Simulation summary

GGA-PBEsol run on W diffusion along the (21-31) twin boundary in hcp Ru (remark: the same calculation in r2SCAN missed its lab check) finished: migration energy of the W–vacancy pair on Ru sites along [-12-1-3] = 2.11 eV, migration barrier of the pair of substitutional W and a vacancy on Ru sites (in the plane, perpendicular to [-12-1-3]) = 2.11 eV, W interstitial/interstitialcy migration energy, [-12-1-3] direction = 1.62 eV, migration barrier of the W interstitial or interstitialcy (in the plane, perpendicular to [-12-1-3]) = 2.12 eV